Simulation summary

MACE-MPA-0 (machine-learned potential) run on Co₆SbSi (space group P4/mmm) finished: wavenumber of the lowest-lying optical phonon at the Brillouin zone centre (negative if imaginary) = 93.77 1/cm
PET-OMAD-S (machine-learned potential) run on HfKS₂ (space group R-3m) finished: wavenumber of the lowest-lying optical phonon at the Brillouin zone centre (negative if imaginary) = 113.5 1/cm
DFT (PBEsol) run on AlCu₃In₂Pt₆ (space group C2/m) finished: wavenumber of the lowest-lying optical phonon at the Brillouin zone centre (negative if imaginary) = 58.95 1/cm
PET-MAD-S 1.6 (machine-learned potential) run on CaGa₃Li (space group I-4m2) finished: wavenumber of the lowest-lying optical phonon at the Brillouin zone centre (negative if imaginary) = 90.62 1/cm